Computed values

Crystal & Space group & Case & lab value & Method & Remark & Result \\
\hline
(110) VIr2Zn surface & P4/mmm, tetragonal & 9.9 Å film & - & r2SCAN & - & density of states within about 0.2 eV of the Fermi energy 0.635 states/eV per atom \\
Au12AgIn3 & Amm2 & neutral In-on-Au antisite (site 2 of 6), 32-atom cell, from the pure elements & - & WC & doubtful: it includes the strain energy of another functional's geometry & E_form -0.12 eV \\
CsTaP2O8 & C2/m, monoclinic & Si substituting for P (SiP), 1 in 6 & - & r2SCAN & - & net spin magnetic moment per cell 1 μ_B; maximum spin magnetic moment on a single atom 0.693 μ_B \\
(10-10) Y6MnAs2 surface & P-62m, hexagonal & 13.5 Å film & - & r2SCAN & - & calculated VBM–CBM gap 0.00 eV \\
Cu3AlIn2Se6 & C2, monoclinic & - & - & HSE06+D3(BJ) & - & calculated VBM–CBM gap 1.17 eV \\
Sc3CoIn2 & P4/mmm, tetragonal & - & - & MACE-MPA-0 (machine-learned potential) & - & V/N 20.1 Å^3/atom \\
rock-salt mercuric telluride & Fm-3m, cubic & - & HgTe (zincblende, F-43m): density 8.2 g/cm³ & r2SCAN & - & a-axis length 6.088 Å; theoretical density 9.660 g/cc; average nearest-neighbor distance ⟨d_NN⟩ 3.044 Å; average distance d_avg from Te to the 6 nearest atoms 3.044 Å \\
LaIr2GeSi & I4mm & (100) surface, 16.5 Å film & - & HSE06 & - & E_vac − E_F 4.23 eV \\
InGa2AlSe6 & C2/c & - & - & PET-OMat-S+D3(BJ) (machine-learned potential) & - & bulk modulus K 56 GPa \\
(100) NbFeNi2 surface & I4/mmm, tetragonal & 9.0 Å film & - & HSEsol & - & net spin moment 0.63 μB/atom \\
GdPtP & - & (11-20) surface slab, about 10 Å thick & - & PBEsol+U+D3(BJ) & - & density of states within about 0.2 eV of the Fermi energy 0.363 states/eV per atom; spin polarization P close to the Fermi level -0.29 %; maximum spin magnetic moment on a single atom 7.118 μ_B \\
VSe2H & R3m & - & - & PET-OMAD-S+D3(BJ) (machine-learned potential) & - & bulk modulus K 77 GPa \\